Simulation summary

Formula, Symmetry, Case, Theory, Remark, Result
ScAl3C3, P63/mmc, +2.25% biaxial strain in the (0001) plane, BLYP, without LO-TO splitting, highest-frequency Γ mode without LO–TO splitting 775 cm^-1
WMo3N4, C2/m, -3% uniaxial strain along [010], PET-OMat-S (machine-learned potential), -, elastic strain energy 13.87 meV per atom; uniaxial stress (tension positive) -14.99 GPa